Simulation summary

Q: What does DFT-r2SCAN give for a freestanding sheet of MoSSe (remark: doubtful)?
A: The electron affinity is 4.62 eV.

Task: estimate the DFT-r2SCAN result for the tetragonal Mg$_{3}$Sc$_{4}$Al (110) surface (P4/mmm, tetragonal) (9.9 Å film).
Answer: theoretical energy band gap 0.00 eV